We ran DFT-PBEsol on cubic Cr$_{23}$C$_{6}$ in Fm$\bar{3}$m and found that its N(E) within ~0.4 eV of E$_{F}$ is 0.837 states/eV per atom.
We ran DFT-PBEsol on a neutral P vacancy (site 2 of 2) in Pd2P in P31m (27-atom cell, P-rich) and found that its energy of formation is 0.23 eV.